Computed values

Crystal; Symmetry; Case; Functional; Remark; Result
Y₃NbO₇; Cmcm; +2.4% biaxial strain in the (001) plane; PBEsol; doubtful; effective mass of electrons 1.50 m0
Zr₁₂Cu₃Ni; I4/mmm; -; HSE06; -; volume per atom 20.2 Å^3/atom
CdVF6; Fm-3m; no spin; WC; -; energy relative to the ferromagnetically initialized configuration 257.5 meV per V atom
ordered Mg₁.₅Zn₀.₅VO₄; R-3m; -1.2% uniaxial strain along [0001]; r²SCAN; -; "unit-cell edge length a 5.939 angstrom; c 14.18 angstrom; mass density 4.236 g/cm3; mean nearest-neighbour (NN) spacing 1.887 angstrom; smallest first-neighbour distance of zinc 2.090 angstrom; first-shell Zn bond distance (max.) 2.090 angstrom"
CrPd₃; I4/mmm; -0.8% biaxial strain in the (001) plane; PBEsol+SOC; -; "average DOS within approximately ±0.2 eV of the Fermi level 1.299 states/eV per atom; highest spin magnetic moment among all atomic sites 2.685 Bohr magnetons; magnitude of the largest atomic orbital magnetic moment 0.033 Bohr magnetons"
MnAu₈Cu₂; C2/m; +0.75% biaxial strain in the (100) plane; PBEsol; -; "first-shell Au bond distance (max.) 3.041 angstrom; out-of-plane strain normal to (100) -1.181 %"
MnAl₂TiO₆; R3; -1% biaxial strain in the (0001) plane; PBEsol; not the ground state; volume per atom 9.3 Å^3/atom
cubic SrMoO3; Pm-3m; -; PBEsol+DMFT; -; "largest lasting magnetic moment of any d shell in the paramagnetic regime 0.521 Bohr magnetons; instantaneous d-shell moment (maximum over sites) 1.769 Bohr magnetons; ratio of the quasiparticle effective mass to the band mass 1.535"
ordered In₀.₂Ga₀.₈P₀.₄As₀.₆; Imm2; -3% biaxial strain in the (001) plane; PBEsol; -; theoretical band gap 0.61 eV
TaW₃SSe₇; P3m1; -1.5% uniaxial strain along [11-20]; r²SCAN+D3(BJ); -; theoretical band gap 0.00 eV
RbLiCuAs; P21/m; +3% biaxial strain in the (001) plane; PBEsol; -; volume per atom 25.8 Å^3/atom
Cu2CdSnTe4; I-42m; +3% uniaxial strain along [110], other dimensions held; r²SCAN; -; "mean nearest-neighbour (NN) spacing 2.668 angstrom; smallest first-neighbour distance of tellurium 2.603 angstrom; first-shell Te bond distance (max.) 2.881 angstrom"